Calculated properties

When the reaction Ru(cymene)(chd) → Ru(cymene)* + chd* (Ru(cymene)(chd) = (1,3-cyclohexadiene)(p-cymene)ruthenium) at a full inhibitor layer of butanethiol (bound by BuSH → C4H9S* + ½ H2; 5.6 per nm²), less one molecule per cell, on clean TiN (100) facet (lateral cell area 1.78 nm², under 10 Pa of gas) is calculated with transition-state theory on rev-vdW-DF2//r2SCAN+rVV10 (remark: not checked against measurements; from a constrained structure, not a true saddle; the final products' energy is unknown; the reference layer relaxed to a lower form; with estimated vibrations), the log10 of the net rate per site in s⁻¹, ignoring competing reactions (150 °C) is -102.7, the log10 of the net rate per site in s⁻¹, ignoring competing reactions (250 °C) is -83.5 and the log10 of the net rate per site in s⁻¹, ignoring competing reactions (350 °C) is -70.5. We ran transition-state theory on ωB97M-V//r2SCAN+rVV10 on the reaction Hf(NMe2)4 → HfC8H24N4(H)* (in which the surface's O-H bond parts, with what it took from the surface in brackets; Hf(NMe2)4 = tetrakis(dimethylamido)hafnium) at a full inhibitor layer of butyl(dimethylamino)dimethylsilane (bound by SiMe2(nBu)(NMe2) + H* → SiC6H15* + C2H7N; 2.5 per nm²) on non-crystalline HfO2 with 6.7 surface OH groups per square nanometer (lateral cell area 1.19 nm², under 10 Pa of gas) (remark: not checked against measurements; a product has no bond to the surface, and might desorb; one patch of a glass that a learned potential made; the product can fall back, so it assumes a further step that takes 1 s; with estimated vibrations) and found that its log10 of the net rate per site in s⁻¹, ignoring competing reactions (150 °C) is -20.7, its log10 of the net rate per site in s⁻¹, ignoring competing reactions (250 °C) is -20.7 and its log10 of the net rate per site in s⁻¹, ignoring competing reactions (350 °C) is -20.8. When bis(1-dimethylamino-2-propoxo)copper adsorbed on amorphous SiO2 with 4.1 OH per nm² (1.45 nm² cell) is calculated with HSE06-D3(BJ)//r2SCAN+rVV10 (remark: not checked against measurements; one patch of a glass that a learned potential made; the slab has a lower form), the molecular adsorption energy (negative if bound) is -2.11 eV. We ran transition-state theory on optB88-vdW//r2SCAN+rVV10 on the reaction C2F3O* + H2 → C2HF3O + H* at a full inhibitor layer of CF3COOH (bound by CF3COOH → C2OF3* + O* + ½ H2; 3.4 per nm²) on clean tungsten (110) surface (lateral cell area 1.48 nm², under 10 Pa of gas) (remark: r2SCAN+rVV10 missed its lab check on layers' densities and losses) and found that its log10 of the rate constant of the reaction from the adsorbed state in s⁻¹ (250 °C) is 12.8, its log10 of the reverse rate constant in s⁻¹ (250 °C) is 10.3, its Arrhenius activation energy of desorption of the gaseous product (250 °C) is 1.93 eV, its log10 of the rate constant of desorption of the gaseous product in s⁻¹ (250 °C) is 0.3 and its log10 of the reaction probability per collision (250 °C) is -13.6.